InGa2As3 [P1], neutral Ga interstitial, 24-atom cell, from the pure elements; DFT-r2SCAN (remark: doubtful); defect formation energy 2.94 eV
Sn3GeO8 [P2/m], neutral Li interstitial, 24-atom cell, from the pure elements; DFT-PBEsol (remark: doubtful: it includes the strain energy of another functional's geometry); defect formation energy -1.35 eV